First-principles data

Ru2IrRhCo (C2/c) | mBEEF (remark: doubtful: it includes the strain energy of another functional's geometry) | enthalpy of mixing ΔH_mix from the Immm end members Ru2Rh2Co and Ru2Ir2Co: -5.42 meV/atom